CsYCr2O8 [P-3m1] by r²SCAN -> m_e* (∥ ab) 1.6 m_0, effective mass of electrons along the crystallographic c axis 4.3 m_0
MnTiO3 (manganese metatitanate) [R-3c] by r2SCAN+U -> m_e* (∥ ab) 1.3 m_0, effective mass of electrons along the crystallographic c axis 1.1 m_0
LiGd4CuO8 [Cmmm] by r²SCAN -> a-axis electron effective mass 1.0 m_0, effective mass of electrons along the crystallographic c axis 1.0 m_0
Tl3OsBr7 [P1] by r2SCAN+rVV10 -> electron mass 10° off the a-axis 1.5 m_0, m_e* at 4° from [01−1] 8.1 m_0, m_e* at 14° from [1−1−1] 13 m_0
Li2CaZrF8 [I-4] by r²SCAN -> m_e* (∥ ab) 49 m_0
CrO(OH) (chromium(III) oxyhydroxide) [R3m] by r2SCAN+U+rVV10 -> m_e* (∥ ab) 1.5 m_0, effective mass of electrons along the crystallographic c axis 2.1 m_0
GdTa3O9 [P2_1/m] by r²SCAN -> electron effective mass along b 0.67 m_0, effective mass m_n* for electrons 22° away from the c axis 1.1 m_0, effective mass of conduction electrons along a direction inclined 22° to the reciprocal lattice vector a* 2.9 m_0
SrLuCuSe3 [Cmcm] by r²SCAN -> a-axis electron effective mass 0.32 m_0, electron effective mass along b 0.87 m_0, effective mass of electrons along the crystallographic c axis 0.96 m_0
C12H13N2O8V [P-1] by r2SCAN+rVV10 -> m_e* at 18° from [110] 3.3 m_0, m_e* at 6° from [1−10] 4.3 m_0
RbCa(NH2)3 [C2/c] by r²SCAN -> effective mass m_n* for electrons 10° away from the c axis 0.42 m_0, effective mass of conduction electrons along a direction inclined 10° to the reciprocal lattice vector a* 0.49 m_0, electron effective mass along b 0.55 m_0
C13SbN2H11Br2 [Cm] by r2SCAN+rVV10 -> electron effective mass along b 2.7 m_0, electron mass 13° off the a-axis 7.8 m_0, electron effective mass along a direction 13° from the reciprocal axis c* 16 m_0
AgAlGeS4 [I-4] by r²SCAN -> m_e* (∥ ab) 1.4 m_0, effective mass of electrons along the crystallographic c axis 2.3 m_0
Li2CdGeBr6 [R3] by r2SCAN+rVV10 -> m_e* (∥ ab) 1.2 m_0, effective mass of electrons along the crystallographic c axis 0.77 m_0
Sr3P6O6N8 [P-3] by r²SCAN -> m_e* (∥ ab) 0.83 m_0, effective mass of electrons along the crystallographic c axis 0.66 m_0
TlGeBr2Cl [Cm] by r2SCAN+rVV10 -> a-axis electron effective mass 0.16 m_0, electron effective mass along b 0.27 m_0, out-of-plane (⊥ ab) electron effective mass m* 1.3 m_0
CsWBr6 (cesium hexabromotungstate(V)) [C2/c] by r2SCAN+U+rVV10 -> a-axis electron effective mass 1.5 m_0, electron effective mass along b 3.0 m_0
Rb2VI4Br2 [C2/m] by r2SCAN+U+rVV10 -> electron mass 11° off the a-axis 2.8 m_0, electron effective mass along a direction 11° from the reciprocal axis c* 6.4 m_0, electron effective mass along b 6.6 m_0
TlScSe4 [P4/nbm] by r2SCAN+rVV10 -> m_e* (∥ ab) 0.33 m_0, effective mass of electrons along the crystallographic c axis 1.2 m_0
CsH3PO3F [P2_1/c] by r2SCAN+rVV10 -> electron effective mass along b 0.95 m_0, electron mass 14° off the a-axis 0.99 m_0, electron effective mass along a direction 14° from the reciprocal axis c* 1.6 m_0
Zn2Cr5(PO4)6 [P-1] by r2SCAN+U -> electron mass 2° off the a-axis 1.9 m_0, m_e* at 14° from [111] 20 m_0
Cs2SnSb2S6 [P-3] by r2SCAN+rVV10 -> m_e* (∥ ab) 0.40 m_0, effective mass of electrons along the crystallographic c axis 2.3 m_0
Cu2TeI4 [I4/m] by r2SCAN+rVV10 -> m_e* (∥ ab) 0.70 m_0, effective mass of electrons along the crystallographic c axis 1.9 m_0
Hf2N2S [Immm] by r²SCAN -> electron effective mass along b 0.33 m_0, a-axis electron effective mass 0.45 m_0, effective mass of electrons along the crystallographic c axis 16 m_0
ordered Ba1.5Ca0.5GeO4 [P-3m1] by r²SCAN -> m_e* (∥ ab) 0.42 m_0, effective mass of electrons along the crystallographic c axis 0.43 m_0